Computed values

formula & symmetry & functional & result \\
\hline
KTlBeBr4 & P21/m & r²SCAN+rVV10 & nearest-neighbour Be–Br distance 2.17 Å; nearest-neighbour K–Br distance 3.20 Å; nearest-neighbour Tl–Br distance 3.36 Å \\
SrSnO$_3$ & P2$_1$/m & r2SCAN & nearest-neighbour Sn–O distance 1.93 Å; nearest-neighbour Sr–O distance 2.45 Å \\